Calculated properties

At the r2SCAN+rVV10 level, trisilylamine adsorbed on Si(100)-(2×1), with one H on each dimer atom (coverage 0.85 per nm², intact) shows a shortest nonbonded distance from adsorbate Si to surface H of 2.85 Å.